Computed values

When an Al atom (in AlHO; bonded to O, and to 3 O of the surface) of the adsorbed product of the step (O)2AlMe* + H2O → (O)2Al(OH)* + CH4 (earlier: AlMe3 monomer binds at O-H and loses Me as CH4, then the grafted group loses Me as CH4 to another O-H) on hydroxylated α-Al$_{2}$O$_{3}$(0001) surface with 15.3 bridging OH groups per nm² (adsorbed at a surface density of 0.73 × 10¹⁴ per cm²) is calculated with r²SCAN+rVV10 (remark: the product may have lower forms), the Al–O bond length is 1.70 Å, the distance from Al to the nearest surface O atom is 1.74 Å, the maximum bond length r$_{max}$(Al–O_surf) is 1.84 Å and the vertical offset Δz from the highest non-H atom of the pre-adsorption surface is 1.0 Å.